Simulation summary

compound  space group  method  reflectance (450 nm) [%]  reflectance (550 nm) [%]  reflectance (633 nm) [%]  reflectance (650 nm) [%]
La₂Al₂Ge₃  C2/m  r²SCAN  49  46  46  46
RhIrGaAl  F4̄3m  r²SCAN  43  45  45  45
PtAg₂Au  C2/m  r²SCAN  50  57  61  62
Sr₃Au₂Al₉  Immm  r²SCAN  59  58  59  59
Y2AlSnC  P4/mmm  r²SCAN  49  49  52  52
Zr₂VN₂  C2/m  r²SCAN  51  51  50  50
Ti₂Rh₃Sn  P3̄m1  r²SCAN  48  45  47  47
Au₈Al₂Bi  C2/m  r²SCAN  71  72  74  74
Y₂HfRh₂  P4/mbm  r²SCAN  56  52  50  51
Y6AsP2S3  C2/m  r²SCAN  23  15  3  3
Au2In3Al  P-4m2  r²SCAN  75  61  48  47
Ba₃Zn₄Al₄  I4̄3m  r²SCAN  56  56  52  51